Simulation summary

With TM, we obtain for 2H-tungsten telluride a mean electron effective mass of 0.44 m_e.

With rev-vdW-DF2, we obtain for C6H4ClNO (P21) (remark: doubtful) a mean electron effective mass of 3.72 m_e.

With vdW-DF-C09, we obtain for the Ta-Ir-Cu-In compound TaIrCuIn (F-43m) (remark: doubtful: the gap is so narrow that the bands may be inverted) a mean electron effective mass of 1.15 m_e.

Calculations on CO2 (P42/mnm) with HISS yield a mean electron effective mass of 0.71 m_e.

With DFT-LDA, we obtain for C6H3F3 (C2/c) (3 GPa) a mean electron effective mass of 2.80 m_e.

Calculations on SnS2 (R-3m) (+1% biaxial strain in the (10-10) plane) with rev-vdW-DF2 yield a mean electron effective mass of 0.46 m_e.

With GGA-PBEsol, we obtain for baddeleyite-type scandium oxyfluoride ((001) in-plane biaxial strain of -1%) a mean electron effective mass of 2.28 m_e.

Calculations on GeBr3 (R-3) with rev-vdW-DF2 yield a mean electron effective mass of 1.08 m_e.

With HSE06 hybrid DFT, we obtain for ilmenite-type zinc metastannate (-3% [0001] uniaxial strain, lateral dimensions fixed) a mean electron effective mass of 0.24 m_e.

Calculations on KNbO3 (P4mm) (+5.4% shear strain between [110] and [001]) with WC (remark: doubtful: the cells may differ in a second way, such as a distortion that only some of them made, so their differences needn't come from the stated change) yield a mean electron effective mass of 0.54 m_e.

Calculations on InAu2AsSe4 (I-4) (cell parameters taken from Au2GaAsSe4) with HSE06 hybrid DFT yield a mean electron effective mass of 0.27 m_e.

Calculations on ordered In0.2Ga0.8N (Cm) with r2SCAN meta-GGA yield a mean electron effective mass of 0.14 m_e.

Calculations on ZnSe (zinc(II) selenide) (R3m) with DFT-LDA yield a mean electron effective mass of 0.09 m_e. As measured, ZnSe (zincblende, F-43m) has an electron mass of 0.14 m_e (300 K).

Calculations on Hf2ZrTiO8 (P-42m) (+0.5% biaxial strain in the (001) plane) with r2SCAN meta-GGA (remark: doubtful) yield a mean electron effective mass of 2.02 m_e.

With mBJ, we obtain for ordered Sr0.25Ca0.75O3 (C2) (remark: doubtful) a mean electron effective mass of 1.87 m_e.

With GGA-PBEsol, we obtain for lithium titanium niobium oxide (Li2Ti7Nb6O30) (P3) (-4.5% [1-100] uniaxial strain, lateral dimensions fixed) (remark: doubtful) a mean electron effective mass of 2.36 m_e.

Calculations on C8H12N4 (P-1) (+2.4% [001] uniaxial strain, lateral dimensions fixed) with r²SCAN+D3(BJ) (remark: doubtful) yield a mean electron effective mass of 4.22 m_e.

Calculations on AlIn3P3As (Cm) (+2.4% (010) biaxial strain, out-of-plane dimension fixed) with r2SCAN meta-GGA yield a mean electron effective mass of 0.08 m_e.

Calculations on C4H3BrN2 (P21/c) (3 GPa) with MS-B86bl yield a mean electron effective mass of 3.15 m_e.

With rev-vdW-DF2, we obtain for ordered Hf0.5Zr0.5O2 (P-4m2) ((001) in-plane biaxial strain of +2.4%) a mean electron effective mass of 0.82 m_e.

Calculations on C7H5NS5 (P-1) (-1.5% [100] uniaxial strain, lateral dimensions fixed) with r²SCAN+D4 yield a mean electron effective mass of 1.50 m_e.

With SCAN, we obtain for AuRb5O2Se (P4/mmm) a mean electron effective mass of 0.93 m_e.

With GGA-PBEsol, we obtain for magnesium cadmium hafnium nitride (MgCd3Hf4N8) (C2) a mean electron effective mass of 0.47 m_e.

Calculations on anti-B-sesquioxide-type magnesium nitride with mBJ yield a mean electron effective mass of 0.26 m_e.

Calculations on scandium silver selenide (ScAgSe2) (P-3m1) ((10-10) in-plane biaxial strain of +1.5%) with mBJ yield a mean electron effective mass of 0.66 m_e.

With GGA-PBEsol, we obtain for LuGaO3 (C2/m) a mean electron effective mass of 0.33 m_e.

With r²SCAN+D3(BJ), we obtain for molybdenum chloride (MoCl6) (P-31m) (1 GPa) a mean electron effective mass of 0.91 m_e.

Calculations on BiF4 (P1) with r²SCAN+D3(BJ) yield a mean electron effective mass of 0.86 m_e.

With SOGGA11, we obtain for NaICl2 (P63/mmc) a mean electron effective mass of 0.79 m_e.

With MS2, we obtain for Tl2SnSeTe (P21/m) a mean electron effective mass of 0.18 m_e.

Calculations on zircon lutetium orthovanadate with mBJ yield a mean electron effective mass of 1.66 m_e.

With SCAN+rVV10, we obtain for CaIn2O4 (calcium indate) (R-3m) a mean electron effective mass of 0.29 m_e.